Computed values

Formula; Symmetry; Method; Result
ScZr8; I4/mmm; r²SCAN; "interband ε_2 at 3 eV 16; interband ε_2 at 5 eV 6.3"
LaScSi4; No. 55; r²SCAN; "interband ε_2 at 3 eV 13; interband ε_2 at 5 eV 8.5"
Mg5Ag2In2; Cmce; r²SCAN; "interband ε_2 at 3 eV 4.3; interband ε_2 at 5 eV 1.2"
Zr2Ru5GaB2; P4/mbm; r²SCAN; "interband ε_2 at 3 eV 20; interband ε_2 at 5 eV 13"
C2OsU2; No. 139; r²SCAN; "interband ε_2 at 3 eV 17; interband ε_2 at 5 eV 8.4"
CdNi4P3; No. 44; r²SCAN; "interband ε_2 at 3 eV 12; interband ε_2 at 5 eV 9.7"
AlRu4Ti3; No. 166; r²SCAN; "interband ε_2 at 0.5 eV 48; interband ε_2 at 0.75 eV 14; interband ε_2 at 1 eV 5.5; interband ε_2 at 1.25 eV 5.2; interband ε_2 at 1.5 eV 16; interband ε_2 at 2 eV 34"
Cu4ScTiZn2; No. 123; r²SCAN; "interband ε_2 at 3 eV 11; interband ε_2 at 5 eV 14"